DFT results

Compound & Space group & Case & Method & Remark & Result \\
\hline
silver & Fm-3m, cubic & hafnium on the silver sublattice at the γ$_{us}$ configuration for (111) slip by 1/6[11-2] & RPBE on r²SCAN geometries & not checked against measurements & segregation energy at the site closest to the fault plane (negative = bound) 0.025 eV; segregation energy at the lowest-energy site near the fault (negative = bound) -0.001 eV \\
free-standing (011) slab of polar orthorhombic (Pca21) HfO$_{2}$ with 8 cation layers & - & polar axis [001], no adsorbates, faces labeled by the initial (as-cut) polarization direction & r²SCAN+rVV10 & not checked against measurements; the film left that phase as it relaxed, and what it became depends on the search & average bond length d$_{avg}$ in cation layer 1 counted from the face on the positive side of the polarization 2.104 Å; average bond length d$_{avg}$ in cation layer 2 counted from the face on the positive side of the polarization 2.128 Å; average bond length d$_{avg}$ in cation layer 3 counted from the face on the positive side of the polarization 2.109 Å; average bond length d$_{avg}$ in cation layer 4 counted from the face on the positive side of the polarization 2.116 Å; average bond length d$_{avg}$ in cation layer 5 counted from the face on the positive side of the polarization 2.116 Å; average bond length d$_{avg}$ in cation layer 6 counted from the face on the positive side of the polarization 2.109 Å \\
reaction Rh(CH2CHCHCH2)(Cp)* + O* → Rh(CH2CHCHCH)(Cp)* + OH* on Rh(111) & - & - & r²SCAN+rVV10//rev-vdW-DF2 & the same calculation in rev-vdW-DF2 missed its lab check; the slab's lower magnetic state isn't used & energy barrier measured from the isolated adsorbed reactants 1.62 eV \\
wurtzite gallium nitride & - & Cu atom occupying a Ga lattice site (CuGa), charge 0, spin 1, about Cs symmetry, nucleus: Ga with 4 N at 1.94 to 1.96 Å, 3.19 Å from the atom with the most spin, mean of 2 alike & r²SCAN on HSE06 geometries & - & ⁶⁹Ga quadrupole coupling constant 5.63 MHz; Voronoi spin population of the atom 0.000 electrons \\
diamond-cubic germanium & - & substitutional O atom (OGe), charge state -1, 1 unpaired electron, off-center O, resembling a vacancy-interstitial pair, phonon-carrier scattering neglected, defect concentration 1×10²⁰ cm⁻³ & r²SCAN + T-matrix and Boltzmann transport & this method missed its lab check on dopants that give free carriers; leaves out scattering by the defect's spin or reorientation; rough, as an atom is too loosely held to be harmonic & κ$_{ph}$ at room temperature for a 20 nm phonon-boundary scattering length 5.68 W/m-K; κ$_{ph}$ at room temperature for a 100 nm phonon-boundary scattering length 9.18 W/m-K; κ$_{ph}$ at room temperature for a 1000 nm phonon-boundary scattering length 12.7 W/m-K \\
clean Ru(0001) & - & reaction Ta(NMe2)5 → Ta(NMe2)4* + NMe2* (Ta(NMe2)5 = pentakis(dimethylamido)tantalum) at a full inhibitor layer of bis(dimethylamino)dimethylsilane (bound by SiMe2(NMe2)2 → SiC6H17N2* + ½ H2; 1.9 per nm²), 1.57 nm² supercell & optB88-vdW//r²SCAN+rVV10 & not checked against measurements; an unconfirmed saddle; the inhibitors move aside, over an unknown barrier & E$_{TS}$ relative to the separated reactants 1.72 eV; activation energy from the adsorbed state 2.64 eV; E$_{TS}$(inhibited) − E$_{TS}$(uninhibited), each at its best site 3.26 eV \\
pair of neutral Ta and Re atoms in vacuum & - & zero of energy at infinitely separated atoms, lowest electronic state obtained & scalar-relativistic Hartree-Fock & not checked against measurements; lacks spin-orbit coupling, which matters here & interatomic potential energy U(r) at r = 1.1 Å 161.1 eV; interatomic potential energy U(r) at r = 1.2 Å 97.38 eV; interatomic potential energy U(r) at r = 1.3 Å 58.68 eV; interatomic potential energy U(r) at r = 1.4 Å 35.12 eV; interatomic potential energy U(r) at r = 1.5 Å 21.01 eV; interatomic potential energy U(r) at r = 1.6 Å 12.78 eV \\
one N atom replacing one O atom in amorphous In-Zn oxide (In:Zn atomic ratio 1:5) & - & O site, d(O–Zn) = 1.98, 2.01 Å and d(O–In) = 2.16, 2.23 Å in the pristine structure & DD-PBE0 & a learned potential made the glass; not checked against measurements, and a related check on crystals missed; one site in one model & reaction energy ΔE for V_O (charge 0) + ½N$_{2}$ → filled site (charge -1) with E$_{F}$ at the conduction band minimum (negative if favourable) 0.05 eV; reaction energy ΔE for V_O (charge +2) + ½N$_{2}$ → filled site (charge -1) with E$_{F}$ at the conduction band minimum (negative if favourable) -0.68 eV \\
alpha-alumina & - & Mo atom occupying an Al lattice site (MoAl), charge q = 0, 2S = 3, n$_{def}$ = 1×10²⁰ cm⁻³ & HSE06 (partly with r²SCAN force constants) + T-matrix and Boltzmann transport & the same calculation in r2SCAN missed its lab check; leaves out scattering by the defect's spin or reorientation & mean defect scattering rate of 2 THz phonons 0.88 ns⁻¹; mean defect scattering rate of 3 THz phonons 5.5 ns⁻¹; mean defect scattering rate of 4 THz phonons 27 ns⁻¹; mean defect scattering rate of 6 THz phonons 200 ns⁻¹; mean defect scattering rate of 8 THz phonons 110 ns⁻¹; mean defect scattering rate of 12 THz phonons 120 ns⁻¹ \\
aqueous [Cu(C2H3N3)(H2O)2]⁺ & - & T-shaped, singlet, ligand bound by 1 ring N, protonated at ring N; ligand, in any protonation state: 1,2,3-triazole & B3LYP-D4/C-PCM with 12 explicit outer waters & - & average Cu–N(ring) bond length 1.925 Å; average Cu–O$_{w}$ bond distance 2.115 Å; n$_{HB}$ donated to outer-shell waters 5; no. of H-bonds accepted from outer H₂O 3 \\
the gas-phase reaction Al(EtCp)I2 → Al(cyclo[C(CH2)CHCHCHCH])I2 + CH3 & - & - & ωB97M-V//PBE0-D3(BJ) & not checked against measurements & molar reaction enthalpy at 298 K 337.9 kJ/mol \\
decomposition of surface-bound COOH to surface-bound CO and OH on silicon-terminated C54-TiSi$_{2}$(111) & - & - & RPBE//rev-vdW-DF2 & - & forward activation barrier from the adsorbed reactant 0.61 eV \\
CH$_{3}$ adsorbed on Mo(321) already carrying 5.4 C adatoms per square nanometre & - & surface cell area 1.11 nm² & rev-vdW-DF2 & this method missed its lab check on clean surfaces; the surface itself rearranges; the layer rearranges into a lower form than its reference & adsorption energy E$_{ads}$ (negative = bound) -3.09 eV; change in E$_{ads}$ with respect to the pristine surface (positive = less strongly bound) -0.27 eV \\
IGZO & P2/m, monoclinic & Li-W pair (LiZn–WIn), ordered cations, ground-state configuration in each charge state & HSE06 & not checked against measurements & defect relaxation volume for q = 0 -5.0 Å³ \\
Σ5 (001) twist grain boundary in fcc Au & - & - & LAK + Landauer transport & the same calculation in r2SCAN missed its lab check & AR 0.247 fΩ m²; electron reflection coefficient R (mean) 17.7 %; Landauer conductance per unit cross-sectional area 0.7157 ×10¹⁵ S/m² \\
vacancy-compensated Sc-doped Pca2₁ ZrO$_{2}$, Sc on 6.25% of cation sites and vacancies on 1.56% of O sites & - & lattice-matched to the polar phase's (111) plane under +3% biaxial strain, own minimum-energy orientation, cation disorder from a single Zr$_{30}$Sc$_{2}$O$_{63}$ SQS & r²SCAN & not checked against measurements; the best-oriented polar phase is strongly distorted & calculated band gap (counting any defect levels) 4.03 eV \\